DFT results

[rev-vdW-DF2//r2SCAN+rVV10] α-cristobalite SiO2(101) with 4.9 NH2 per nm², etch step (*O)3Si(NH2) + HCl(g) → (*O)3SiCl + NH3(g) (HCl replacing NH2), 1.63 nm² cell (remark: not checked against measurements; a proton is already shared or passed in the adsorbed state; the surface is metastable, as it has a lower form): reactant adsorption energy (negative if bound) = -0.70 eV